First-principles data

At the MACE-MPA-0 (machine-learned potential) level, monoclinic LiAg2In3O6 (C2/m) shows an isotropic shear modulus μ (Hill approximation) of 27.80 GPa, a VRH Young's modulus of 76.05 GPa, a Poisson's ratio (Voigt–Reuss–Hill average) of 0.367, an isotropic aggregate V_P of 4.691 km/s, a S-wave velocity of the polycrystalline material of 2.147 km/s and an elastic Debye temperature θ_D of 290.7 K. At the PET-OMat-S (machine-learned potential) level, orthorhombic LaAuZn2Ge (Imm2) shows an isotropic shear modulus μ (Hill approximation) of 33.98 GPa, a VRH Young's modulus of 89.30 GPa, a Poisson's ratio (Voigt–Reuss–Hill average) of 0.314, an isotropic aggregate V_P of 3.780 km/s, a S-wave velocity of the polycrystalline material of 1.968 km/s and an elastic Debye temperature θ_D of 239.9 K. At the PBEsol level, cubic LiNbOsGe (F-43m) shows an isotropic shear modulus μ (Hill approximation) of 86.96 GPa, a VRH Young's modulus of 227.2 GPa, an elastic stiffness constant C11 of 262.2 GPa, an elastic stiffness constant C12 of 162.5 GPa and an elastic stiffness constant C44 of 126.2 GPa. At the EAM (force field) level, tetragonal NiCo2Pt (P4/mmm) shows an isotropic shear modulus μ (Hill approximation) of 58.15 GPa, a VRH Young's modulus of 158.9 GPa, an elastic stiffness constant C11 of 235.1 GPa, an elastic stiffness constant C12 of 176.3 GPa, an elastic stiffness constant C13 of 178.6 GPa and an elastic stiffness constant C33 of 241.4 GPa. At the PBEsol level, tetragonal LiAgZnBr4 (I-4) shows an isotropic shear modulus μ (Hill approximation) of 5.88 GPa, a VRH Young's modulus of 15.62 GPa, an elastic stiffness constant C11 of 21.75 GPa, an elastic stiffness constant C12 of 15.70 GPa, an elastic stiffness constant C13 of 11.81 GPa and an elastic stiffness constant C33 of 17.60 GPa. According to Stillinger-Weber (force field), monoclinic Hg2Zn2Se3S (C2) has an isotropic shear modulus μ (Hill approximation) of 24.73 GPa, a VRH Young's modulus of 65.75 GPa, an ω_max(Γ) of the simulation cell of 416.7 1/cm, a HgZnS2–HgZnSe2 mixing energy (I-42d endmembers as reference) of 3.096 meV atom⁻¹, a Poisson's ratio (Voigt–Reuss–Hill average) of 0.330 and an isotropic aggregate V_P of 3.792 km/s. According to PET-OMat-S (machine-learned potential), Sc2GeTe (P63/mmc) has an isotropic shear modulus μ (Hill approximation) of 39.31 GPa, a VRH Young's modulus of 98.09 GPa, an elastic stiffness constant C11 of 104.7 GPa, an elastic stiffness constant C12 of 39.43 GPa, an elastic stiffness constant C13 of 46.79 GPa and an elastic stiffness constant C33 of 108.2 GPa. According to SevenNet-0+D3(BJ) (machine-learned potential), cubic Be4IrGa (F-43m) has an isotropic shear modulus μ (Hill approximation) of 75.08 GPa, a VRH Young's modulus of 200.8 GPa, an elastic stiffness constant C11 of 305.4 GPa, an elastic stiffness constant C12 of 155.1 GPa, an elastic stiffness constant C44 of 75.05 GPa and a Poisson's ratio (Voigt–Reuss–Hill average) of 0.337.